First-principles data

α-cristobalite SiO2(101) terminated by 4.9 non-geminal single silanol groups per nm², reaction O-AlMe(OiPr)* + H → O-AlMe* + iPrOH (ligand's removal by a hydrogen atom; following O-H* + AlMe2(OiPr) → O-AlMe(OiPr)* + CH4; the grafted Al is bonded to one O and one OH of the surface), 1.63 nm² surface cell | rev-vdW-DF2//r2SCAN+rVV10 (remark: not checked against measurements) | energy barrier measured from the adsorbed state: 0.68 eV | apparent barrier referenced to separated reactants: 0.60 eV | reverse activation barrier measured from the adsorbed final state: 0.46 eV | overall reaction barrier, maximum energy rise from any state to a subsequent state, including product desorption: 0.86 eV
clean p(2×2)-reconstructed Si0.5Ge0.5(100) surface with asymmetric dimers, reaction GeCl4 → GeCl3* + Cl*, 1.22 nm² supercell | r2SCAN+rVV10 (remark: this method missed its lab check on barriers; a lower path may exist; one random arrangement of the alloy) | reaction barrier from the adsorbed state: 0.16 eV | transition-state energy referenced to the reactants at infinite separation: -0.32 eV
a-HfO2 with an OH site density of 6.7 sites/nm², reaction O-H* + SiMe3(NHSiMe3) → O-SiMe3* + SiMe3(NH2) (SiMe3(NHSiMe3) = hexamethyldisilazane), 1.19 nm² supercell | r2SCAN+rVV10 (remark: this method missed its lab check on barriers; a lower path may exist; one patch of a glass that a learned potential made) | reaction barrier from the adsorbed state: 0.99 eV | transition-state energy referenced to the reactants at infinite separation: -0.11 eV
Si(001)-(2×1):H, reaction SiCl2(g) + H* → SiHCl2* (insertion in a surface bond) at a surface Si atom, 2.36 nm² surface cell | HSE06-D3(BJ)//r2SCAN+rVV10 (remark: not checked against measurements) | energy barrier measured from the adsorbed state: 0.74 eV | apparent barrier referenced to separated reactants: -0.20 eV | E_a,rev: 1.98 eV | ΔE‡_overall, largest rise from any state to a subsequent one: 0.74 eV